Si, In–Zn complex (In_Si–Zn_Si), ground-state configuration in each charge state by DD-r2SCAN => lowest principal value of the elastic dipole (positive if it expands the crystal) (charge 0) -0.5 eV, middle principal value of the elastic dipole (positive if it expands the crystal) (charge 0) 9.1 eV, highest principal value of the elastic dipole (positive if it expands the crystal) (charge 0) 15.8 eV